DFT results

Compound & Space group & Case & Method & Remark & Substitution energy E_sub [eV] \\
\hline
β′-Mg9Si5 & - & aluminum incorporated on the magnesium sublattice (11-fold site), 1 in 18 & GGA-PBEsol & - & 0.75 \\
B2 TiRu & Pm-3m & tin incorporated on the titanium sublattice, 1 in 16 & GGA-PBEsol & - & 0.87 \\
WCo & P6_3/mmc & aluminum incorporated on the cobalt sublattice, 1 in 18 & MACE-MPA-0 (machine-learned potential) & - & -0.53 \\
HfPt2NiSi4 & Pm & Al substituting for Si (next to 2 Ni), 1 in 16 & GGA-PBEsol & - & -0.19 \\
CdHgS2 & P3m1 & chlorine incorporated on the sulfur sublattice (next to 4 Cd), 1 in 16 & r2SCAN meta-GGA & - & 0.24 \\
hexagonal yttrium disilicide & - & vanadium incorporated on the silicon sublattice, 1 in 24 & HSE06 hybrid DFT & doubtful: it includes the strain energy of another functional's geometry & -0.71 \\
GeBi2Te4 & R-3m & Ta substituting for Ge, 1 in 4 & rVV10 & - & 1.77 \\
PtSe2 (platinum diselenide) & R-3m & tungsten incorporated on the platinum sublattice, 1 in 8 & PET-OMat-S (machine-learned potential) & doubtful: it includes the strain energy of another functional's geometry & 1.58 \\
MoO3-II & P21/m & Ge substituting for Mo, 1 in 8 & r2SCAN+rVV10 & - & 5.92 \\
MoIr2Rh & Cmcm & manganese incorporated on the rhodium sublattice, 1 in 8 & TM & doubtful: it includes the strain energy of another functional's geometry & 0.01 \\
Sc2Te3 & P-1 & Bi substituting for Te (4-fold site), 1 in 18 & DFT-LDA & doubtful: it includes the strain energy of another functional's geometry & 1.81 \\
Pt2Ge & P31m & tungsten incorporated on the platinum sublattice (11-fold site), 1 in 18 & GGA-PBEsol & - & 2.17 \\
Hf4O & Pm-3m & titanium incorporated on the hafnium sublattice (14-fold site), 1 in 32 & r2SCAN+D3(BJ)+SOC & doubtful: it includes the strain energy of another functional's geometry & 0.09 \\
LaAuSb & P6_3/mmc & arsenic incorporated on the antimony sublattice, 1 in 12 & PET-OMat-S (machine-learned potential) & - & -0.04 \\
VPt4 & C2/m & W substituting for V, 1 in 6 & r2SCAN meta-GGA & - & 0.61 \\
Sr2SnO4 (strontium orthostannate) & P4_2/ncm & selenium incorporated on the oxygen sublattice (site 1 of 3), 1 in 16 & r2SCAN meta-GGA & - & 5.15 \\
MnFeSn4 & I422 & rhenium incorporated on the manganese sublattice, 1 in 4 & r2SCAN+rVV10 & - & 0.40 \\
RuSn2 & I4/mcm & rhodium incorporated on the ruthenium sublattice, 1 in 8 & SOGGA & doubtful: it includes the strain energy of another functional's geometry & -0.90 \\
monoclinic Cu2SiS3 & - & silver incorporated on the silicon sublattice, 1 in 6 & r2SCAN+D3(BJ)-ATM & - & 2.21 \\
Cu2GaAlSe4 & I-42m & zinc incorporated on the aluminum sublattice, 1 in 5 & r2SCAN meta-GGA & - & 0.76 \\
Cr3Ge & Pm-3n & cadmium incorporated on the germanium sublattice, 1 in 8 & r2SCAN meta-GGA & - & 3.02 \\
In5AlP4Sb2 & P1 & Ge substituting for In (site 1 of 5), 1 in 20 & SG4 & doubtful: it includes the strain energy of another functional's geometry & 0.38 \\
InGa7Sb8 & Cm & arsenic incorporated on the antimony sublattice (site 8 of 8), 1 in 24 & mBEEF & doubtful: it includes the strain energy of another functional's geometry & -0.18 \\
RaPo3 & P4/mbm & arsenic incorporated on the polonium sublattice (6-fold site), 1 in 24 & N12 & doubtful: it includes the strain energy of another functional's geometry & 0.96 \\